Calculated properties

DD-PBE0 on HSE06 geometries gives Sn on Si's site next to interstitial O in alpha-quartz SiO2 (space group P3221) (charge +2, spin 1, about C1 symmetry, nucleus: O with 2 Si at 1.61 to 1.62 Å, 2.82 Å from the atom with the most spin) a ¹⁷O hyperfine coupling (A_xx + A_yy + A_zz)/3 of -1.03 MHz, an A_dip(¹⁷O) (A∥ = A_iso + 2A_dip) of -1.01 MHz, a ¹⁷O nuclear quadrupole coupling e²Qq/h of -5.48 MHz and a spin density integrated over the atom's Voronoi cell of 0.007 electrons.

r2SCAN meta-GGA gives an O atom (bonded to 1 In, 2 Ga and 1 Zn; to 2 Ga and 1 Zn without the defect; 3.69 Å from the defect) at interstitial H (charge -1; as H on metal; nearest metals In at 1.7 Å, Ga at 1.9 Å, Ga at 2.9 Å, In at 3.4 Å and In at 3.5 Å) in InGaZnO4 in the amorphous phase (remark: such values missed their lab check; a learned potential made the glass; usually not the lowest form at this charge) a ¹⁷O quadrupolar coupling constant C_Q of 1.42 MHz and a η (EFG) of 0.47.